Simulation summary

Calculations on the strontium manganese sulfide SrMn$_2$S$_4$ in Fdd2 with r2SCAN meta-GGA yield a hole effective mass along the c axis of 1.2 m0, a hole effective mass along the b axis of 1.6 m0 and an a-axis hole effective mass of 1.9 m0.
Calculations on C$_{18}$H$_{14}$O in P$\bar{1}$ with r²SCAN+rVV10 yield a calculated bandgap of 2.24 eV.